First-principles data

[PBEsol+DMFT at 600 K with J = 0.9 eV] Li₂MnO₂ [Immm, No. 71], j: 0.9, double counting: following, kelvin: 600: magnetic ions' share of the states at the poorer edge of the gap by DMFT, taken as 0 if there is no gap or a wide band sets it = 25 %